r²SCAN with semicore states run on amorphous InGaZnO4 of low density (5.24 g/cm³), O atom (bonded to 2 Ga and 1 Zn at 1.81 to 1.97 Å), defect-free, quenched sample 8 (remark: such values missed their lab check; a learned potential made the glass; the sign means little, as η is near 1) finished: ¹⁷O C_Q = 4.38 MHz